DFT results

## Pt2 Sc1 Zn1 (space group I-4m2), neutral Pt antisite on the Sc site, 36-atom cell
GGA-PBEsol results
density of states within about 0.4 eV of the Fermi energy: 0.410 states/eV per atom

## Ca6 Li2 N3 Na1 Te3 (space group C2/m)
r²SCAN results
heat of formation: -1.25 eV per atom

## Ag1 Ir3 Sc4 (space group R-3m)
r2SCAN+SOC results
density of states within about 0.2 eV of the Fermi energy: 0.506 states/eV per atom

## Br3 Mo1 (space group Pmmn), neutral Br vacancy (site 3 of 4), 32-atom cell
HSE results
calculated energy gap between occupied and unoccupied states: 1.763 eV
total spin moment ms of the cell: 1 μB
largest local spin magnetic moment μ_spin: 2.222 μB

## Al1 As1 In1 Sb1 (space group P3m1), (11-20) surface plane, 10.8 Å film
HSE results
calculated smallest valence-to-conduction band gap at the same k-point: 1.562 eV

## Co1 Ir1 (space group P-6m2), (11-20) surface plane, 6.6 Å film
r2SCAN+rVV10 results
E_surf: 3.12 J/m²

## beta-MoSi2, vanadium-for-Si substitution, 1 in 18
r2SCAN+D3(BJ) results
remark: doubtful: the moment doesn't fit the electron count, so bands are partly filled on this k-mesh
total spin moment ms of the cell: 1.148 μB
largest local spin magnetic moment μ_spin: 1.295 μB

## Au1 Sr2 (space group Pnnm), neutral Sr interstitial, 24-atom cell, Au-rich
vdW-DF2 results
remark: doubtful: it includes the strain energy of another functional's geometry
formation energy E_f: 1.60 eV